Relaxed structures from a DFT study of Mn on Al's site at the Al core of the 30° Shockley partial in AlAs (F-43m)

They can include metastable forms and reference structures, such as a clean host or a free molecule. Learned potentials proposed many of the starting structures, and made any amorphous part.

The defect in the perfect supercell (Al287As288Mn, charge +1, net moment 3 μB), relaxed in r2SCAN:
576
Lattice="20.8685 -19.675 0 20.8685 19.675 0 0 0 16.0646" pbc="T T T"
As 20.869 -17.217 -0.002
Al 23.188 -16.398 0
As 23.187 -13.938 0.002
Al 18.551 -13.117 0
Al 25.505 -13.121 0.005
As 18.551 -10.658 0
As 25.503 -10.661 0.005
Al 13.913 -9.838 -0.001
Al 20.869 -9.837 0.003
Al 27.821 -9.844 0.013
As 13.913 -7.379 0
As 20.87 -7.378 0.002
As 27.813 -7.384 0.012
Al 9.276 -6.56 -0.002
Al 16.232 -6.559 0.001
Al 23.188 -6.557 0.004
Al 30.13 -6.562 0.038
As 9.275 -4.101 -0.001
As 16.232 -4.099 0.002
As 23.187 -4.098 0.003
As 30.139 -4.105 0
Al 11.594 -3.282 0.001
Al 18.549 -3.279 0.002
Al 25.504 -3.278 0.002
As 4.637 -0.822 -0.001
As 11.594 -0.821 0.002
As 18.55 -0.819 0.002
As 25.505 -0.82 0
Al 6.957 -0.004 0.001
Al 13.912 -0.003 0.002
Al 20.868 0 0.002
As 6.955 2.456 0.002
As 13.912 2.458 0.004
As 20.868 2.46 0.001
Al 9.274 3.271 0.004
Al 16.23 3.277 0.002
Al 23.187 3.279 -0.001
As 9.271 5.732 0.007
As 16.23 5.74 0.003
As 23.187 5.739 -0.001
Al 11.59 6.541 0.011
Al 18.55 6.557 0.001
As 11.587 9.003 0.021
As 18.548 9.018 -0.001
Al 13.904 9.814 0.019
As 13.872 12.277 0.032
Al 19.711 -16.396 2.007
As 19.709 -13.937 2.008
As 26.663 -13.941 2.013
Al 15.073 -13.117 2.006
Al 22.028 -13.118 2.01
As 15.073 -10.658 2.007
As 22.027 -10.658 2.011
As 28.978 -10.664 2.019
Al 10.435 -9.839 2.006
Al 17.391 -9.838 2.009
Al 24.345 -9.839 2.014
As 10.435 -7.38 2.006
As 17.392 -7.378 2.009
As 24.343 -7.38 2.014
As 31.292 -7.388 2.034
Al 12.754 -6.56 2.008
Al 19.71 -6.557 2.011
Al 26.658 -6.557 2.023
Al 33.606 -6.567 2.041
As 5.797 -4.101 2.006
As 12.754 -4.1 2.009
As 19.709 -4.098 2.011
As 26.664 -4.099 2.011
As 33.623 -4.108 2.006
Al 8.116 -3.282 2.007
Al 15.072 -3.28 2.01
Al 22.027 -3.278 2.011
Al 28.98 -3.279 2.012
Al 35.939 -3.278 2.004
As 1.159 -0.821 2.005
As 8.115 -0.823 2.009
As 15.072 -0.821 2.01
As 22.027 -0.819 2.01
As 28.984 -0.822 2.005
As 35.942 -0.821 2.003
Al 3.479 -0.002 2.007
Al 10.434 -0.005 2.01
Al 17.39 -0.001 2.01
Al 24.345 0.001 2.008
Al 31.303 -0.01 2.001
Al 38.261 0.001 2.004
As 3.477 2.457 2.008
As 10.433 2.455 2.012
As 17.39 2.46 2.011
As 24.346 2.46 2.007
As 31.306 2.451 1.999
As 38.26 2.459 2.005
Al 5.796 3.274 2.011
Al 12.752 3.271 2.014
Al 19.709 3.279 2.01
Al 26.664 3.279 2.005
Al 33.623 3.277 2.004
As 12.752 5.731 2.018
As 19.709 5.739 2.009
As 26.665 5.738 2.005
As 33.623 5.736 2.004
Al 15.07 6.546 2.014
Al 8.112 6.55 2.016
Al 22.028 6.558 2.007
Al 28.984 6.557 2.004
As 15.073 9.008 2.024
As 22.027 9.017 2.005
As 28.985 9.015 2.005
Al 10.425 9.827 2.027
Al 17.389 9.835 2.006
Al 24.347 9.836 2.005
As 17.373 12.295 1.995
As 24.345 12.295 2.003
Al 19.702 13.119 1.995
Al 26.666 13.115 2.005
As 19.706 15.576 2.001
Al 22.029 16.395 2.003
As 20.869 -17.216 4.014
Al 23.188 -16.397 4.016
As 16.232 -13.936 4.014
As 23.186 -13.938 4.018
Al 18.551 -13.116 4.016
Al 25.504 -13.12 4.02
As 11.595 -10.659 4.013
As 18.55 -10.657 4.017
As 25.503 -10.66 4.022
Al 13.914 -9.838 4.015
Al 20.868 -9.837 4.019
Al 27.819 -9.841 4.026
As 13.914 -7.379 4.016
As 20.869 -7.378 4.019
As 27.818 -7.381 4.027
Al 9.275 -6.561 4.014
Al 16.233 -6.558 4.018
Al 23.185 -6.557 4.023
Al 30.132 -6.559 4.036
As 9.275 -4.101 4.015
As 16.232 -4.099 4.018
As 23.187 -4.099 4.019
As 30.142 -4.1 4.017
As 37.1 -4.098 4.008
Al 4.638 -3.281 4.013
Al 11.594 -3.282 4.017
Al 18.549 -3.278 4.019
Al 25.504 -3.277 4.019
Al 32.458 -3.278 4.011
As 4.638 -0.822 4.015
As 11.594 -0.823 4.018
As 18.549 -0.818 4.019
As 25.506 -0.819 4.016
As 32.464 -0.821 4.009
As 39.419 -0.819 4.011
Al 0.002 0.001 4.013
Al 6.957 -0.004 4.017
Al 13.912 -0.004 4.019
Al 20.868 0.001 4.018
Al 27.823 0.001 4.014
Al 34.782 0.002 4.01
As 6.956 2.456 4.018
As 13.912 2.456 4.021
As 20.868 2.46 4.018
As 27.825 2.458 4.012
As 34.782 2.46 4.011
Al 9.274 3.274 4.02
Al 16.23 3.275 4.02
Al 23.186 3.279 4.016
Al 30.144 3.275 4.009
Al 37.101 3.281 4.013
As 9.273 5.734 4.022
As 16.232 5.736 4.023
As 23.186 5.739 4.015
As 30.145 5.735 4.01
Al 11.591 6.551 4.024
Al 18.55 6.557 4.017
Al 25.506 6.557 4.013
Al 32.463 6.557 4.012
As 11.592 9.011 4.029
As 18.548 9.018 4.015
As 25.506 9.016 4.013
Al 13.908 9.831 4.028
Al 20.868 9.837 4.012
Al 27.825 9.835 4.013
As 13.914 12.29 4.032
As 20.862 12.297 4.006
As 27.825 12.294 4.013
Al 16.229 13.12 4.011
Al 23.185 13.117 4.008
As 23.186 15.575 4.011
Al 18.551 16.398 4.011
Al 19.711 -16.394 6.022
As 19.71 -13.936 6.024
As 26.665 -13.938 6.027
Al 15.074 -13.115 6.022
Al 22.028 -13.117 6.026
As 15.073 -10.656 6.023
As 22.028 -10.658 6.027
As 28.983 -10.66 6.031
Al 10.435 -9.839 6.022
Al 17.392 -9.836 6.025
Al 24.345 -9.839 6.029
As 10.435 -7.38 6.022
As 17.393 -7.377 6.026
As 24.346 -7.379 6.031
As 31.301 -7.38 6.035
Al 12.754 -6.56 6.024
Al 19.711 -6.557 6.029
Al 26.661 -6.557 6.033
Al 33.614 -6.553 6.024
As 5.797 -4.101 6.021
As 12.754 -4.1 6.025
As 19.71 -4.098 6.027
As 26.665 -4.099 6.027
As 33.623 -4.096 6.014
Al 8.117 -3.282 6.023
Al 15.072 -3.28 6.026
Al 22.028 -3.278 6.027
Al 28.981 -3.276 6.024
Al 35.942 -3.275 6.015
As 1.161 -0.819 6.021
As 8.116 -0.822 6.024
As 15.072 -0.82 6.028
As 22.028 -0.819 6.026
As 28.984 -0.819 6.021
As 35.942 -0.817 6.017
Al 3.48 -0.001 6.023
Al 10.434 -0.003 6.026
Al 17.39 0.001 6.028
Al 24.346 0.001 6.024
Al 31.301 0.004 6.015
Al 38.262 0.003 6.019
As 3.479 2.458 6.024
As 10.434 2.456 6.028
As 17.39 2.462 6.03
As 24.347 2.46 6.023
As 31.304 2.461 6.018
As 38.261 2.461 6.021
Al 5.797 3.277 6.026
Al 12.752 3.275 6.029
Al 19.709 3.28 6.026
Al 26.665 3.279 6.021
Al 33.623 3.282 6.019
As 12.752 5.735 6.031
As 19.708 5.74 6.026
As 26.666 5.738 6.021
As 33.623 5.74 6.021
Al 8.114 6.555 6.029
Al 15.07 6.554 6.03
Al 22.028 6.558 6.023
Al 28.985 6.556 6.019
As 15.073 9.014 6.033
As 22.026 9.018 6.021
As 28.985 9.015 6.021
Al 10.431 9.835 6.034
Al 17.39 9.837 6.024
Al 24.347 9.837 6.021
As 17.394 12.297 6.014
As 24.344 12.296 6.017
Al 19.712 13.119 6.017
Al 26.665 13.115 6.02
As 19.712 15.577 6.017
Al 22.031 16.397 6.019
As 20.871 -17.214 8.03
Al 23.19 -16.395 8.032
As 16.233 -13.934 8.03
As 23.189 -13.936 8.033
Al 18.552 -13.115 8.031
Al 25.506 -13.118 8.035
As 11.595 -10.657 8.03
As 18.552 -10.656 8.033
As 25.507 -10.658 8.037
Al 13.914 -9.837 8.031
Al 20.871 -9.836 8.035
Al 27.823 -9.839 8.038
As 13.914 -7.378 8.032
As 20.873 -7.377 8.038
As 27.827 -7.379 8.04
Al 9.275 -6.56 8.03
Al 16.232 -6.558 8.034
Al 23.191 -6.556 8.039
Al 30.142 -6.555 8.038
As 9.275 -4.101 8.031
As 16.232 -4.099 8.034
As 23.189 -4.098 8.036
As 30.145 -4.097 8.031
As 37.105 -4.095 8.02
Al 4.641 -3.279 8.029
Al 11.594 -3.281 8.033
Al 18.55 -3.278 8.035
Al 25.505 -3.277 8.034
Al 32.459 -3.268 8.014
As 4.639 -0.82 8.03
As 11.594 -0.821 8.034
As 18.55 -0.818 8.036
As 25.506 -0.819 8.033
As 32.464 -0.813 8.022
As 39.422 -0.817 8.026
Al 0.004 0.003 8.028
Al 6.958 -0.002 8.032
Al 13.912 -0.002 8.036
Al 20.868 0.001 8.034
Al 27.823 0.002 8.029
Al 34.783 0.007 8.022
As 6.957 2.458 8.034
As 13.912 2.46 8.037
As 20.869 2.461 8.034
As 27.825 2.46 8.03
As 34.783 2.463 8.026
Al 9.275 3.276 8.035
Al 16.229 3.281 8.039
Al 23.187 3.28 8.032
Al 30.143 3.28 8.026
Al 37.103 3.283 8.028
As 9.275 5.737 8.037
As 16.229 5.745 8.042
As 23.187 5.739 8.031
As 30.145 5.739 8.029
Al 11.592 6.556 8.037
Al 18.55 6.558 8.034
Al 25.506 6.558 8.029
Al 32.463 6.559 8.028
As 11.594 9.017 8.04
As 18.549 9.019 8.032
As 25.506 9.017 8.029
Al 13.909 9.839 8.037
Al 20.87 9.838 8.03
Al 27.825 9.835 8.029
As 13.921 12.297 8.015
As 20.872 12.297 8.024
As 27.824 12.295 8.029
Al 16.237 13.123 8.02
Al 23.192 13.118 8.027
As 23.19 15.576 8.027
Al 18.556 16.401 8.024
Al 19.714 -16.392 10.037
As 19.712 -13.934 10.04
As 26.667 -13.937 10.043
Al 15.074 -13.115 10.038
Al 22.031 -13.115 10.041
As 15.073 -10.656 10.04
As 22.031 -10.656 10.043
As 28.986 -10.658 10.045
Al 10.435 -9.839 10.038
Al 17.392 -9.836 10.041
Al 24.35 -9.837 10.044
As 10.434 -7.379 10.039
As 17.392 -7.377 10.042
As 24.356 -7.377 10.05
As 31.314 -7.376 10.043
Al 12.753 -6.559 10.04
Al 19.71 -6.557 10.044
Al 26.676 -6.554 10.047
Al 33.627 -6.542 10.007
As 5.798 -4.1 10.038
As 12.754 -4.1 10.041
As 19.71 -4.098 10.043
As 26.668 -4.097 10.044
As 33.628 -4.086 10.015
Al 8.117 -3.281 10.04
Al 15.072 -3.28 10.042
Al 22.027 -3.278 10.043
Al 28.983 -3.275 10.036
Al 35.948 -3.267 10.022
As 1.163 -0.818 10.036
As 8.117 -0.821 10.041
As 15.072 -0.82 10.043
As 22.028 -0.819 10.042
As 28.984 -0.818 10.038
As 35.945 -0.812 10.029
Al 3.482 0.001 10.038
Al 10.435 -0.002 10.042
Al 17.39 0 10.043
Al 24.346 0.001 10.041
Al 31.3 0.006 10.026
Al 38.266 0.007 10.032
As 3.48 2.46 10.04
As 10.435 2.459 10.043
As 17.39 2.461 10.045
As 24.347 2.46 10.04
As 31.304 2.463 10.035
As 38.263 2.464 10.036
Al 5.799 3.278 10.041
Al 12.753 3.278 10.045
Al 19.71 3.28 10.042
Al 26.665 3.28 10.038
Al 33.623 3.282 10.033
As 12.752 5.741 10.047
As 19.709 5.74 10.042
As 26.666 5.738 10.038
As 33.623 5.74 10.037
Al 8.116 6.556 10.044
Al 22.029 6.558 10.039
Al 28.984 6.557 10.037
As 22.028 9.018 10.038
As 28.985 9.016 10.038
Al 10.434 9.838 10.045
Al 17.393 9.84 10.042
Al 24.348 9.837 10.037
As 17.402 12.299 10.022
As 24.347 12.296 10.037
Al 19.721 13.122 10.032
Al 26.667 13.115 10.038
As 19.716 15.579 10.03
Al 22.036 16.399 10.034
Al 15.067 6.564 10.052
As 15.068 9.034 10.052
As 20.872 -17.213 12.046
Al 23.192 -16.394 12.048
As 16.233 -13.935 12.046
As 23.19 -13.934 12.05
Al 18.553 -13.115 12.047
As 11.595 -10.658 12.046
As 18.552 -10.656 12.049
Al 13.913 -9.838 12.047
As 13.913 -7.379 12.048
Al 9.276 -6.56 12.047
Al 16.232 -6.558 12.05
As 9.276 -4.1 12.048
As 30.149 -4.093 12.049
As 37.112 -4.088 12.027
Al 4.64 -3.28 12.046
Al 11.594 -3.281 12.049
Al 32.462 -3.267 12.012
As 4.639 -0.82 12.047
As 11.594 -0.821 12.05
As 25.506 -0.819 12.049
As 32.465 -0.808 12.037
As 39.424 -0.814 12.04
Al 0.008 0.004 12.044
Al 6.958 -0.002 12.049
Al 27.823 0.002 12.046
Al 34.786 0.006 12.035
As 6.958 2.459 12.05
As 20.869 2.46 12.05
As 27.825 2.459 12.046
As 34.784 2.464 12.043
Al 23.187 3.28 12.048
Al 30.143 3.278 12.044
Al 37.104 3.282 12.043
As 23.187 5.739 12.047
As 30.144 5.737 12.046
Al 18.551 6.559 12.05
Al 25.506 6.558 12.046
Al 32.463 6.558 12.045
As 18.549 9.019 12.049
As 25.506 9.017 12.045
Al 20.87 9.838 12.046
Al 27.825 9.836 12.046
As 13.92 12.34 12.016
As 20.868 12.297 12.044
As 27.825 12.295 12.046
Al 16.251 13.131 12.026
Al 23.189 13.117 12.045
As 23.188 15.576 12.044
Al 18.566 16.405 12.037
Al 25.509 -13.117 12.05
As 25.51 -10.655 12.053
Al 20.871 -9.836 12.051
Al 27.831 -9.838 12.052
As 20.871 -7.377 12.052
As 27.844 -7.377 12.064
Al 23.189 -6.556 12.053
Al 30.173 -6.549 12.053
As 16.232 -4.099 12.05
As 23.188 -4.098 12.052
Al 18.549 -3.279 12.051
Al 25.505 -3.277 12.051
As 18.55 -0.819 12.051
Al 13.912 -0.002 12.051
Al 20.868 0.001 12.05
As 13.912 2.46 12.052
Al 9.276 3.277 12.051
Al 16.23 3.279 12.052
As 9.276 5.739 12.053
As 16.23 5.743 12.054
Al 11.594 6.557 12.055
As 11.592 9.024 12.057
Al 13.903 9.856 12.068
As 33.632 -4.086 14.016
Al 35.964 -3.274 14.036
As 35.942 -0.813 14.046
Al 31.301 -0.004 14.05
Al 38.269 0.002 14.05
As 17.381 12.298 14.045
Al 19.708 13.118 14.05
As 19.709 15.577 14.05
Al 19.713 -16.395 14.055
As 19.71 -13.936 14.056
As 26.665 -13.937 14.06
Al 15.073 -13.117 14.054
Al 22.03 -13.117 14.058
As 15.073 -10.658 14.055
As 22.03 -10.657 14.059
As 28.979 -10.66 14.066
Al 10.435 -9.839 14.054
Al 17.392 -9.837 14.057
Al 24.348 -9.838 14.061
As 10.435 -7.38 14.055
As 17.392 -7.378 14.058
As 24.35 -7.378 14.061
As 31.296 -7.391 14.101
Al 12.754 -6.56 14.056
Al 19.71 -6.558 14.059
Al 26.668 -6.555 14.063
Mn 33.632 -6.565 14.054
As 5.797 -4.1 14.054
As 12.754 -4.1 14.057
As 19.709 -4.098 14.059
As 26.666 -4.098 14.059
Al 8.117 -3.281 14.056
Al 15.072 -3.28 14.058
Al 22.027 -3.278 14.059
Al 28.982 -3.278 14.056
As 1.161 -0.82 14.053
As 8.116 -0.821 14.057
As 15.072 -0.82 14.059
As 22.028 -0.819 14.058
As 28.983 -0.821 14.054
Al 3.481 -0.001 14.055
Al 10.435 -0.003 14.058
Al 17.39 0 14.059
Al 24.345 0.001 14.057
As 3.479 2.459 14.056
As 10.434 2.458 14.06
As 17.39 2.461 14.059
As 24.346 2.46 14.056
As 31.305 2.456 14.052
As 38.26 2.461 14.052
Al 5.799 3.276 14.058
Al 12.753 3.276 14.06
Al 19.709 3.279 14.058
Al 26.664 3.28 14.054
Al 33.623 3.278 14.052
As 12.752 5.739 14.063
As 19.709 5.739 14.057
As 26.665 5.738 14.054
As 33.623 5.737 14.053
Al 8.118 6.549 14.063
Al 15.069 6.559 14.062
Al 22.028 6.558 14.055
Al 28.984 6.557 14.053
As 15.067 9.027 14.066
As 22.027 9.018 14.054
As 28.985 9.016 14.054
Al 10.437 9.814 14.077
Al 17.391 9.837 14.056
Al 24.347 9.837 14.053
As 24.346 12.296 14.053
Al 26.666 13.115 14.054
Al 22.032 16.397 14.052
Al 16.209 13.12 16.042
As 16.232 -13.938 16.062
As 11.595 -10.659 16.062
As 37.093 -4.099 16.055
Al 4.639 -3.281 16.062
Al 32.462 -3.309 16.061
As 32.468 -0.837 16.05
As 39.418 -0.821 16.06
Al 0.003 -0.001 16.061
Al 27.822 0.001 16.062
Al 34.784 -0.005 16.06
As 27.824 2.459 16.062
As 34.782 2.456 16.059
Al 30.142 3.277 16.06
Al 37.102 3.278 16.062
As 30.144 5.736 16.061
Al 25.506 6.558 16.062
Al 32.463 6.557 16.062
As 25.506 9.017 16.061
Al 20.869 9.836 16.062
Al 27.825 9.836 16.062
As 20.864 12.296 16.058
As 27.825 12.295 16.062
Al 23.187 13.116 16.059
As 23.186 15.575 16.06
Al 18.552 16.396 16.057
